With r2SCAN meta-GGA, we obtain for tetragonal SnO$_2$ (P42/mnm) doped with 5.7×10²⁰ cm⁻³ W (2.08% of the Sn sites) (periodically repeated neutral dopants, lattice constants fixed at the undoped r2SCAN values, no SOC) (remark: not checked against measurements) a projection of the CBM state onto W of 2.4 % and a conduction band edge spin splitting (minority minus majority) of -0.014 eV.
Calculations on W-substituted β-Ga$_2$O$_3$ (C2/m, W on Ga sites, W/(W+Ga) = 4.17 at.%, 1.6×10²¹ cm⁻³) (charge-neutral periodic doping, site bonded to 6 oxygen atoms, cell fixed to the undoped r2SCAN lattice, dopant site symmetry m, no spin-orbit interaction) with r2SCAN meta-GGA (remark: not checked against measurements; dopant states pin the Fermi level, so the carrier count is an estimate) yield a projection of the CBM state onto W of 8.5 % and a conduction band edge spin splitting (minority minus majority) of 0.005 eV.